{"compound": "stibnite Sb2S3", "space_group": "Pnma", "system": "Sn on S's site, on the 4c site with 3 Sb neighbours at a mean 2.75 Å", "method": "HSE06", "nearest-neighbour Sn–S distance, charge state +6 [Å]": 2.47, "off-center displacement of Sn (charge state +6) [Å]": 0.73, "nearest-neighbour Sn–S distance, charge state +4 [Å]": 2.53, "off-center displacement of Sn (charge state +4) [Å]": 1.57, "nearest-neighbour Sn–S distance, charge state 0 [Å]": 2.58, "off-center displacement of Sn (charge state 0) [Å]": 0.73}